Crystal, Symmetry, System, Method, Result
Fe4Ni3Co, "R3m, #160", -, EAM (force field), elastic stiffness c44 43.52 GPa; VRH Poisson's ratio 0.348; longitudinal sound velocity vl (polycrystalline) 4.981 km/s; polycrystalline transverse sound velocity 2.404 km/s; Debye temperature ΘD from the average sound velocity 358.8 K
Ga7AlTe3Se5, P3m1, -, r²SCAN+D3(BJ), cell volume per atom 26.7 Å^3/atom
Ca4N2Se, "Cmcm, #63", at p = 20 GPa, DFT-HSE06, largest N–ligand distance in the first coordination shell 2.451 angstrom; volume strain εV -18.06 %
In2BP2As, "Cm, #8", -, DFT-PBEsol, polycrystalline transverse sound velocity 2.880 km/s; Debye temperature ΘD from the average sound velocity 348.1 K